Calculated properties

compound & symmetry & case & theory & remark & result \\
\hline
hexagonal ScRbO2 & #194 & Pb(Sc) center, 1-in-8 doping, with -4.5% equibiaxial strain parallel to (0001) & HSE06 hybrid DFT & doubtful & total magnetization of the cell 0.500 μ_B; maximum spin magnetic moment on a single atom 0.084 μ_B \\
monoclinic V2ZnO6 & #5 & H(i)^{×} center, supercell size: 36 atoms & r2SCAN meta-GGA & - & total magnetization of the cell 1 μ_B; maximum spin magnetic moment on a single atom 0.687 μ_B \\
alpha-quartz GeO2 & #154 & Bi(Ge) center, doped with 16.7% bismuth & DFT (PBEsol) & - & total magnetization of the cell 1 μ_B; maximum spin magnetic moment on a single atom 0.254 μ_B \\
trigonal ordered Cs0.5Li1.5S & #164 & As(S) center, on 1 of 12 sublattice sites & r2SCAN meta-GGA & - & total magnetization of the cell 1 μ_B; maximum spin magnetic moment on a single atom 0.356 μ_B \\
rhombohedral Al2ScGaO6 & #146 & Sn(Sc) center, on 1 of 4 sublattice sites & DFT (PBEsol) & - & total magnetization of the cell 0.925 μ_B; maximum spin magnetic moment on a single atom 0.319 μ_B \\
trigonal SnHfS2Se2 & #156 & Sn(S)^{×} center (next to 3 Sn), supercell size: 24 atoms & r2SCAN meta-GGA & doubtful & total magnetization of the cell 0.445 μ_B; maximum spin magnetic moment on a single atom 0.103 μ_B \\
orthorhombic ordered Hf0.75Zr0.25O2 & #25 & substitutional vanadium on the Hf site (site 1 of 2), on 1 of 6 sublattice sites & SCAN & doubtful & total magnetization of the cell 1 μ_B \\
HfTiO4 & P21 & Nb substituting for Ti, 12.5% Nb & r2SCAN meta-GGA & - & total magnetization of the cell 1 μ_B; maximum spin magnetic moment on a single atom 0.167 μ_B \\
trigonal ordered In0.75Ga0.25Te & #156 & Cd(In) center (site 2 of 3), on 1 of 12 sublattice sites & PBEsol+D3(BJ) & doubtful & total magnetization of the cell 0.380 μ_B; maximum spin magnetic moment on a single atom 0.012 μ_B \\
trigonal In3P2As & #156 & Cd(In) center (next to 3 As and 1 P), on 1 of 12 sublattice sites & DFT (PBEsol) & doubtful & total magnetization of the cell 0.210 μ_B; maximum spin magnetic moment on a single atom 0.047 μ_B \\
trigonal ordered WS0.5Se1.5 & #164 & P(S) center, doped with 25% phosphorus & DFT (PBE) & doubtful & total magnetization of the cell 0.094 μ_B; maximum spin magnetic moment on a single atom 0.056 μ_B \\
rhombohedral BiLiO3 & #148 & V(Bi)^{×} center, supercell size: 40 atoms & r2SCAN+rVV10 & - & total magnetization of the cell 5 μ_B; maximum spin magnetic moment on a single atom 0.751 μ_B \\
ferroelectric CsH2PO4 & - & Sn(P) center, doped with 25% tin & DFT (PBEsol) & - & total magnetization of the cell 1 μ_B; maximum spin magnetic moment on a single atom 0.140 μ_B \\
LiPbOI & C2/m & neutral I interstitial, 24-atom cell & optB88-vdW & - & total magnetization of the cell 1 μ_B; maximum spin magnetic moment on a single atom 0.236 μ_B \\
rhombohedral ordered Sc0.6In0.4N & #166 & V(Sc)^{×} center (site 2 of 2), supercell size: 30 atoms & DFT (PBEsol) & - & total magnetization of the cell 0.958 μ_B; maximum spin magnetic moment on a single atom 0.185 μ_B \\
Pb3ZrTi2O9 & P4mm & neutral Pb vacancy (site 3 of 3), 30-atom cell & DFT (PBEsol) & doubtful: the moment doesn't fit the electron count, so bands are partly filled on this k-mesh & total magnetization of the cell 0.787 μ_B; maximum spin magnetic moment on a single atom 0.089 μ_B \\
willemite-II Si3N4 & - & V(N)^{×} center, supercell size: 28 atoms & RPBE & - & total magnetization of the cell 1 μ_B; maximum spin magnetic moment on a single atom 0.106 μ_B \\
cubic ordered InSb0.75As0.25 & #215 & As(In)^{×} center, supercell size: 32 atoms & r2SCAN meta-GGA & doubtful & total magnetization of the cell 0.000 μ_B \\
monoclinic ordered AlP0.375As0.625 & #8 & V(Al)^{×} center (site 1 of 8), supercell size: 32 atoms & DFT (PBE) & doubtful: the moment doesn't fit the electron count, so bands are partly filled on this k-mesh & total magnetization of the cell 1.111 μ_B; maximum spin magnetic moment on a single atom 0.182 μ_B \\
fluorite-type SrCl2 & - & Se(Cl) center, doped with 6.25% selenium & r2SCAN meta-GGA & - & total magnetization of the cell 0.998 μ_B; maximum spin magnetic moment on a single atom 0.453 μ_B \\
Al4SnO8 & C2/m & neutral Al vacancy (4-fold site), 26-atom cell & r2SCAN meta-GGA & - & total magnetization of the cell 3 μ_B; maximum spin magnetic moment on a single atom 0.568 μ_B \\
rhombohedral ordered In0.5Al1.5O3 & #146 & V(In)^{×} center, supercell size: 40 atoms & r2SCAN meta-GGA & - & total magnetization of the cell 3 μ_B; maximum spin magnetic moment on a single atom 0.603 μ_B \\
orthorhombic CaCl2 & #58 & S(Cl) center, doped with 25% sulfur & DFT (PBE) & - & total magnetization of the cell 1 μ_B; maximum spin magnetic moment on a single atom 0.459 μ_B \\
trigonal Cs3As5O9 & #157 & V(As)^{×} center (site 2 of 2), supercell size: 34 atoms & r2SCAN meta-GGA & - & total magnetization of the cell 1 μ_B; maximum spin magnetic moment on a single atom 0.500 μ_B \\
AgNO3 & R3c & Cd substituting for Ag, 25% Cd & DFT (PBE) & doubtful & total magnetization of the cell 0.174 μ_B; maximum spin magnetic moment on a single atom 0.025 μ_B \\
orthorhombic Al3Sc2GaN6 & #38 & C(N) center (site 3 of 6), doped with 8.33% carbon & DFT (PBEsol) & doubtful & total magnetization of the cell 0.432 μ_B; maximum spin magnetic moment on a single atom 0.100 μ_B \\
monoclinic Na4K4AsPCl2 & #6 & V(Na)^{×} center (next to 3 Cl and 1 P), supercell size: 24 atoms & DFT (PBEsol) & doubtful: the moment doesn't fit the electron count, so bands are partly filled on this k-mesh & total magnetization of the cell 0.842 μ_B; maximum spin magnetic moment on a single atom 0.109 μ_B \\
rhombohedral MoTiBa3O8 & #160 & V(Ba)^{×} center (6-fold site), supercell size: 26 atoms & revPBE & - & total magnetization of the cell 2 μ_B; maximum spin magnetic moment on a single atom 0.482 μ_B \\
rhombohedral ordered Mg0.5Zn0.5Te & #160 & V(Zn)^{×} center (site 1 of 2), supercell size: 32 atoms & optB88-vdW & doubtful: the moment doesn't fit the electron count, so bands are partly filled on this k-mesh & total magnetization of the cell 1.509 μ_B; maximum spin magnetic moment on a single atom 0.345 μ_B \\
rhombohedral Fe2BiScO6 & #146 & Bi(Sc)^{×} center, supercell size: 40 atoms & DFT (PBE) & - & total magnetization of the cell 0.000 μ_B; maximum spin magnetic moment on a single atom 3.708 μ_B \\
hexagonal Sn2RbAsBr2 & #187 & Te(Br) center, on 1 of 8 sublattice sites & DFT (PBE) & doubtful & total magnetization of the cell 0.420 μ_B; maximum spin magnetic moment on a single atom 0.028 μ_B \\
monoclinic GeSi5 & #10 & N(Ge) center, on 1 of 4 sublattice sites & DFT (PBE) & doubtful & total magnetization of the cell 0.109 μ_B; maximum spin magnetic moment on a single atom 0.015 μ_B \\